## Ru(0001) (clean surface), reaction MoCl5 → MoCl4* + Cl* at a full inhibitor layer of aniline (bound by aniline → C6H6N* + ½ H2; 1.9 per nm²), lateral cell area: 1.57 nm²
r²SCAN+rVV10 results
remark: an unconfirmed saddle; the inhibitors move aside, over an unknown barrier
Bader charge of the reacting Ru atom at the transition state: 0.09 e
Bader charge of the reacting Mo atom at the transition state: 1.45 e
Bader charge of the reacting Cl atom at the transition state: -0.54 e